Formula; System; Theory; Remark; q (E_VBM ≤ E_F ≤ E_CBM, GaN) [e]
Ga_Al near the Al₂O₃/GaN(0001) interface; Al₂O₃/GaN interface #2 (N-polar, (0001̄)), 4.9 Å on the amorphous Al₂O₃ side, bonded to 5 O; HISS; "one site in one model; shallow levels aren't counted"; 0.00
vacant N site near the boundary between Si₃N₄ and GaN(11̄00); a-Si₃N₄ side, 4.1 Å from interface 2, site with 3 Si nearest neighbors; HISS; "one site in one model; shallow levels aren't counted"; 1
gallium dangling bond back-bonded to three N atoms with an H atom added, near the interface of SiO₂ on the polar faces of GaN; in the GaN, 0.6 Å away from interface 1 with SiO₂, gallium face (0001); r²SCAN; "one site in one model; shallow levels aren't counted; a lower structure may be missing; a form with H as a separate proton is probably lower"; 0.00